Calculated properties

## niobium-doped α-Ga2O3, R-3c, with Nb substituting for 1.56% of the Ga atoms (6.5×10²⁰ /cm³), periodic array of neutral dopants, at the undoped r2SCAN lattice, no spin-orbit coupling
LAK on r²SCAN geometries results
remark: not checked against measurements; dopant states pin the Fermi level, so the carrier count is an estimate
average energy above E_V of the second-lowest majority-spin Nb d-derived level in the CB: 4.98 eV
minimum energy of the second-lowest majority-spin Nb d band within the conduction band, measured from the valence-band edge: 4.96 eV
top of the next-to-lowest majority-spin-channel Nb d band inside the conduction band, referenced to the VBM: 4.98 eV
filling of the second majority-spin Nb d level counted up from the lowest, in the conduction band: 0.0 %
share on Nb of the second-lowest majority-spin Nb d level in the conduction band: 79 %